Simulation summary

interstitial hydrogen near the interface between amorphous HfO2 and monolayer MoS2, monolayer MoS2, 0.4 Å from interface 2, O CN = 1 at q = +1, Hf CN = 1 at q = -1 by HSE06+D3(BJ) (remark: one site in one model; shallow levels aren't counted) => energetically favored charge state across the whole bandgap of monolayer (ML) MoS2 1 e
interstitial O near the interface of amorphous Al2O3 on monolayer MoS2, 0.4 Å into the monolayer MoS2 from interface 1, bonded to 1 S at charge 0, bonded to 2 Al + 1 H at charge -2 by HISS (remark: one site in one model; shallow levels aren't counted; includes a wider rearrangement of the stack; the defect moves or rebonds away from this site) => energetically favored charge state across the whole bandgap of monolayer (ML) MoS2 0.00 e